First-principles data

Compound & Case & Theory & Remark & Bader charge on the reacting O atom in the transition state [e] & Bader charge on the reacting H atom in the transition state [e] & Bader charge on the reacting Ta atom in the transition state [e] & Bader charge on the reacting Cl atom in the transition state [e] \\
\hline
a-InGaZnO₄ (6.9 OH/nm²) & reaction O-H* + O-TaCl4* → (O)2TaCl3* + HCl (later ligand exchange; following O-H* + TaCl5 → O-TaCl4* + HCl; the grafted Ta is bonded to one O and one OH of the surface), simulation cell of area 1.16 nm² & r2SCAN+rVV10 & one patch of a glass that a learned potential made; charges from the smooth valence density & -1.20 & 0.47 & 2.69 & -0.53 \\